Computed values

Task: estimate the r2SCAN+rVV10 result for ZnSnTe₂ [P3m1, no. 156].
Answer: frequency of the lowest Γ-point optical mode (negative values denote imaginary frequencies) 17.37 cm^-1

Q: What does r2SCAN+rVV10 give for graphite (C) [P6₃/mmc, no. 194] (+3.6% [11-20]/[0001] shear strain)?
A: The frequency of the lowest Γ-point optical mode (negative values denote imaginary frequencies) is 46.50 cm^-1.